Q: What does LDA give for a free-standing 2D crystal of Ti2Te2P (2L, parallel orientation, Te eclipsing Te)?
A: The work function is 5.2 eV.

Task: estimate the PBE+D3(BJ) result for a sheet of NbSeTe (two layers, turned 180°, Se over a hollow) (remark: doubtful).
Answer: work function 5.0 eV